Simulation summary

Within rev-vdW-DF2, Y2Rh3Sn5 (space group Cmc21) is found to have a density of electronic states g(E) within roughly 0.4 eV on either side of the Fermi level of 0.447 states/eV per atom.
An ultrathin sheet of B2S2O9 (space group #5) (N = 3 layers) was studied in HSE06+D3, where its ionization energy equals 10.92 eV.
Ta substituting for Mo in scheelite-type SrMoO4 (space group I41/a) (1 in 4) was studied in DFT (r2SCAN), where its total spin magnetic moment of the cell equals 1 μ_B.
BiAlO3 (space group #54) was studied in SOGGA, where its calculated electronic band gap equals 2.25 eV.